Simulation summary

When the band of the Si-O stretch of O bonded to Ru and Si (one mode per cell) at the reacting site before the step O-Ru(C5H5)(CO)2* + H2O → O-Ru(OH)(CO)2* + CpH (earlier: RuCpEt(CO)2 binds at O-H and loses Et as C2H6) on α-cristobalite SiO2(101) with 4.9 single silanols per nm² (1.6 nm² cell) is calculated with GGA-PBEsol (remark: not checked against measurements), the IR intensity per cell with the field normal to the surface is 240 km/mol.